First-principles data

Within r2SCAN, ZrV4S8 (P63/mmc) is found to have a K/G of 1.26, a longitudinal wave speed c<sub>L</sub> of 5.94 km s⁻¹, a speed of sound (transverse waves) of 3.69 km s⁻¹, an average elastic wave velocity v<sub>m</sub> of 4.07 km s⁻¹, a Debye temperature of 464 K and a lower limit of lattice thermal conductivity of 1.1 W/m·K. Within r2SCAN, tetragonal V<sub>4</sub>Ir<sub>5</sub>Ga (P4/mmm) is found to have a DOS at the Fermi level of 0.61 per eV per atom.